Simulation summary

| formula | space group | method | result |
|---|---|---|---|
| orthorhombic TiV$_2$Ga$_3$ intermetallic | Cmmm | DFT (r2SCAN) | V$_{zz}$ at the Ti nucleus 2.59 ×10²¹ V/m²; quadrupole asymmetry parameter for titanium 0.10; magnitude of the Ti quadrupole coupling constant 15.5 MHz; position of the highest-frequency peak in the titanium NQR spectrum 3.31 MHz; V$_{zz}$ at the V nucleus 1.93 ×10²¹ V/m²; quadrupole asymmetry parameter for vanadium 0.15 |
| orthorhombic rubidium lanthanum uranium sulfide (RbLaUS$_4$) | Imma | hybrid DFT (HSE06) | computed E$_g$ 2.53 eV |
| orthorhombic Fe$_2$OBr$_2$ | Fddd | r2SCAN+U shifted to the HSE06 gap | n(0) 2.12; high-frequency dielectric constant ε$_∞$ 4.49; RI at 589 nm 2.19; optical anisotropy Δn in the long-wavelength limit 0.039; optical birefringence at 589 nm 0.035; Abbe number 20 |
| hexagonal LaPdAu$_4$ intermetallic | P-6m2 | DFT (r2SCAN) | bulk modulus K 127 GPa |
| rhombohedral BaLa$_2$Ag$_2$In$_2$ intermetallic | R-3m | DFT (r2SCAN) | average volume per atom 31.3 Å³/atom |
| monoclinic Cm$_4$TiO$_4$Se$_4$ | C2/m | r2SCAN shifted to the HSE06 gap | computed absorption onset energy minus bandgap 0.20 eV; optical absorption edge at 10 μm⁻¹ (direct transitions only) 1.90 eV; photovoltaic efficiency limit of a 0.5 μm film from direct optical transitions 27.8 % |
| triclinic C$_{13}$H$_9$N$_5$O$_2$ | P-1 | r2SCAN+rVV10 | 45 component of the elastic stiffness tensor in Voigt notation 0.5 GPa; 46 component of the elastic stiffness tensor in Voigt notation -0.5 GPa; 56 component of the elastic stiffness tensor in Voigt notation -1.7 GPa |
| V4ReRu | P4/mmm | DFT (r2SCAN) | average volume per atom 13.4 Å³/atom |